{"compound": "Ga4NbO8", "space_group": "C2/m", "method": "hybrid DFT (HSE06)", "electronic permittivity": 4.34, "refractive index": 2.08, "birefringence": 0.466, "reflectance below the gap": 0.123, "electronic polarisability [Å³ per formula unit]": 18.8}